| crystal | system | method | remark | result |
|---|---|---|---|---|
| amorphous InGaZnO4 of low density (5.53 g/cm³) | Ga atom (bonded to 4 O at 1.80 to 1.93 Å), defect-free, quenched sample 4 | HSE06 on r2SCAN geometries | such values missed their lab check; a learned potential made the glass | quadrupole coupling C_Q of ⁷¹Ga 18.4 MHz |
| amorphous gallium-zinc oxide (1:2 Ga:Zn) | Ga atom (bonded to 4 O at 1.81 to 1.89 Å), no defects, quench #2 | DFT (r2SCAN) | such values missed their lab check; a learned potential made the glass | quadrupole coupling C_Q of ⁷¹Ga -7.8 MHz; field-gradient asymmetry η 0.61 |
| non-crystalline In–Ga–Zn oxide with [In]:[Ga]:[Zn] = 1:4:1 | Ga atom (bonded to 5 O at 1.87 to 2.09 Å), no defects, quench #2 | DFT (r2SCAN) | such values missed their lab check; a learned potential made the glass | quadrupole coupling C_Q of ⁷¹Ga 17.1 MHz; field-gradient asymmetry η 0.65 |
| non-crystalline In–Ga–Zn oxide with [In]:[Ga]:[Zn] = 1:2:1 | Ga atom (bonded to 4 O at 1.82 to 1.89 Å), no defects, quench #3 | LAK on r2SCAN geometries | such values missed their lab check; a learned potential made the glass | quadrupole coupling C_Q of ⁷¹Ga 36.2 MHz |
| amorphous In-Ga-Zn oxide (In:Ga:Zn = 2:1:2) | Ga atom (bonded to 4 O; to 5 O without the defect; 2.42 Å from the defect) at interstitial H (charge +1; as a hydroxyl; nearest metals Ga at 2.4 Å, In at 2.4 Å, In at 2.7 Å, Zn at 2.8 Å and Zn at 3.0 Å) | LAK on r2SCAN geometries | such values missed their lab check; a learned potential made the glass | quadrupole coupling C_Q of ⁷¹Ga 18.9 MHz |
| amorphous In-Ga-Zn oxide (In:Ga:Zn = 4:2:3) | Ga atom (bonded to 4 O at 1.85 to 1.92 Å) (the lower in coupling of 2 such), defect-free, quenched sample 2 | LAK on r2SCAN geometries | such values missed their lab check; a learned potential made the glass | quadrupole coupling C_Q of ⁷¹Ga -20.9 MHz |
| amorphous form of Ga₂O₃ | Ga atom (bonded to 5 O; to 4 O without the defect; 3.35 Å from the defect) at an O vacancy (charge 0; the missing O was bonded to 3 Ga; nearest metals Ga at 1.2 Å, Ga at 1.9 Å, Ga at 2.5 Å, Ga at 3.3 Å and Ga at 3.4 Å) | HSE06 on r2SCAN geometries | such values missed their lab check; a learned potential made the glass; includes a lasting rearrangement of the glass | quadrupole coupling C_Q of ⁷¹Ga 8.6 MHz |
| non-crystalline In–Ga–Zn oxide with [In]:[Ga]:[Zn] = 3:2:1 | Ga atom (bonded to 6 O; 3.31 Å from the defect) at interstitial H (charge -1; as H on metal; nearest metals Ga at 1.6 Å, In at 2.5 Å, In at 2.7 Å, Ga at 3.2 Å and Ga at 3.3 Å) | HSE06 on r2SCAN geometries | such values missed their lab check; a learned potential made the glass; usually not the lowest form at this charge; includes a lasting rearrangement of the glass | quadrupole coupling C_Q of ⁷¹Ga 10.1 MHz |